Calculated properties

r²SCAN predicts that I bound to the Pt vacancy in PtAl<sub>2</sub> (Fm-3m) (nearest neighbors of I: 8 Al) has a lowest of the three local vibrational mode energies of I (host atoms fixed) of 13 meV, a second-lowest of the three local vibrational mode energies of I (host atoms fixed) of 13 meV and an energy of the highest of the three local vibrational modes of I in a frozen host lattice of 13 meV.